Simulation summary

diffusion of the pair of substitutional Ti and a vacancy on Rh sites along the Σ5 (310)[001] symmetric tilt grain boundary in CsCl-type RhAl; r2SCAN (remark: not checked against measurements; not relaxed in its magnetic state); E_segr vs the same defect in bulk RhAl (<0 = bound) -1.65 eV